First-principles data

Compound  Space group  Method  Result
Ba2MnO3  No. 15  HSE06  calculated lowest direct bandgap 3.53 eV; ρ_calc 5.88 g cm⁻³; formation energy with respect to competing phases -11 meV/atom
Ag2Al2Te3S  C2  HSE06  calculated lowest direct bandgap 2.16 eV